DFT results

Task: estimate the WC result for Hf₂Zr₃Se₁₀ (No. 12) (remark: doubtful).
Answer: near-Fermi-level density of states (DOS, window half-width ≈ 0.4 eV) 0.350 states/eV per atom

Q: What does DFT-PBE give for Hf₃VO₈ (No. 38) (remark: doubtful)?
A: The near-Fermi-level density of states (DOS, window half-width ≈ 0.4 eV) is 0.176 states/eV per atom and the spin polarisation of the electronic states near the Fermi level is 99.88 %.

Task: estimate the DFT-r2SCAN result for HfTi2TaSi8 (Pm).
Answer: near-Fermi-level density of states (DOS, window half-width ≈ 0.4 eV) 0.339 states/eV per atom

Task: estimate the WC result for EuBi₃ (No. 123) (+1.5% equibiaxial strain in (001), other strain components zero).
Answer: near-Fermi-level density of states (DOS, window half-width ≈ 0.4 eV) 1.147 states/eV per atom and largest atomic spin magnetic moment 6.751 μB

Q: What does vdW-DF-cx give for Sr₃CrN₃ (No. 176) (P = 5 GPa)?
A: The near-Fermi-level density of states (DOS, window half-width ≈ 0.4 eV) is 0.293 states/eV per atom.

Q: What does DFT-PBE give for HfNb₂Mo₃N₆ (No. 156)?
A: The near-Fermi-level density of states (DOS, window half-width ≈ 0.4 eV) is 0.469 states/eV per atom.

Q: What does rSCAN give for CuAu-I-type platinum manganese (remark: doubtful: the run may have ended in a false, metastable or unconverged electronic or spin state)?
A: The near-Fermi-level density of states (DOS, window half-width ≈ 0.4 eV) is 0.365 states/eV per atom and the largest atomic spin magnetic moment is 3.776 μB.
In experiments on it, the ordered moment is 4.3 μB (for Mn, neutron diffraction).

Task: estimate the DFT-r2SCAN result for Li6CoCl8 (Fm-3m) (-0.8% biaxial strain in the (111) plane) (remark: doubtful: the average over energy may be far from the value at the Fermi level itself, and can even change the other way).
Answer: near-Fermi-level density of states (DOS, window half-width ≈ 0.4 eV) 0.256 states/eV per atom and spin polarisation of the electronic states near the Fermi level -99.73 %

Q: What does DFT-PBEsol give for Li₆CoMnN₄ (No. 23) ((001)-plane biaxial strain: +0.75%) (remark: doubtful)?
A: The near-Fermi-level density of states (DOS, window half-width ≈ 0.4 eV) is 0.405 states/eV per atom, the E_strain is 0.820 meV/atom and the average in-plane stress (tensile positive) is 2.432 GPa.

Q: What does DFT-PBE give for ScAuSi (No. 187) (remark: doubtful)?
A: The near-Fermi-level density of states (DOS, window half-width ≈ 0.4 eV) is 0.242 states/eV per atom.

Task: estimate the PBE+D3 result for Na₄CTe₆O (No. 189).
Answer: near-Fermi-level density of states (DOS, window half-width ≈ 0.4 eV) 0.452 states/eV per atom

Task: estimate the rVV10 result for SbB5N6 (P-6m2) (on the lattice of AlB5N6).
Answer: near-Fermi-level density of states (DOS, window half-width ≈ 0.4 eV) 0.101 states/eV per atom

Q: What does DFT-PBEsol give for B5AlN5P (P3m1)?
A: The near-Fermi-level density of states (DOS, window half-width ≈ 0.4 eV) is 0.039 states/eV per atom.

Q: What does SCAN give for NbTa3O8 (C2/m) (on the lattice of NbV3O8) (remark: doubtful: the average over energy may be far from the value at the Fermi level itself, and can even change the other way)?
A: The near-Fermi-level density of states (DOS, window half-width ≈ 0.4 eV) is 0.380 states/eV per atom.

Task: estimate the DFT-PBE result for NbRu₃O₈ (No. 65) (P = 2 GPa).
Answer: near-Fermi-level density of states (DOS, window half-width ≈ 0.4 eV) 0.530 states/eV per atom

Q: What does DFT-PBE give for Hf₂ZrTi₃H₆ (No. 6) (uniaxial strain ∥ [001]: +2.4%, transverse dimensions constant)?
A: The near-Fermi-level density of states (DOS, window half-width ≈ 0.4 eV) is 0.611 states/eV per atom, the E_strain is 3.955 meV/atom and the σ (uniaxial, tension positive) is 4.696 GPa.

Q: What does SCAN give for MnPtSb (P4/nmm) (remark: doubtful)?
A: The near-Fermi-level density of states (DOS, window half-width ≈ 0.4 eV) is 0.520 states/eV per atom.

Task: estimate the AM05 result for Cd₃Ag₂Cu₇ (No. 115) (using the Au₃Ag₂Cu₇ cell parameters) (remark: doubtful).
Answer: near-Fermi-level density of states (DOS, window half-width ≈ 0.4 eV) 0.302 states/eV per atom

Q: What does rSCAN give for zirconium diarsenide (ZrAs₂) (No. 62) ((100)-plane biaxial strain: +4.5%)?
A: The near-Fermi-level density of states (DOS, window half-width ≈ 0.4 eV) is 0.210 states/eV per atom.

Task: estimate the WC result for HfMoCN (No. 174) (P = 12 GPa).
Answer: near-Fermi-level density of states (DOS, window half-width ≈ 0.4 eV) 0.308 states/eV per atom

Task: estimate the WC result for ZrNb₅N₆ (No. 65) (P = 12 GPa).
Answer: near-Fermi-level density of states (DOS, window half-width ≈ 0.4 eV) 0.431 states/eV per atom

Task: estimate the DFT-PBEsol result for MgCo₆Ga₆ (No. 191).
Answer: near-Fermi-level density of states (DOS, window half-width ≈ 0.4 eV) 0.966 states/eV per atom, spin polarisation of the electronic states near the Fermi level -49.75 % and largest atomic spin magnetic moment 0.566 μB

Q: What does DFT-PBE give for pentlandite nonacobalt octasulfide ((001)-plane biaxial strain: +1.5%)?
A: The near-Fermi-level density of states (DOS, window half-width ≈ 0.4 eV) is 0.484 states/eV per atom, the E_strain is 4.294 meV/atom and the average in-plane stress (tensile positive) is 3.354 GPa.

Q: What does rev-vdW-DF2 give for WV₃Se₆Te₂ (No. 156) (using the WMo₃Se₆Te₂ cell parameters)?
A: The near-Fermi-level density of states (DOS, window half-width ≈ 0.4 eV) is 0.456 states/eV per atom, the spin polarisation of the electronic states near the Fermi level is -20.00 % and the largest atomic spin magnetic moment is 0.896 μB.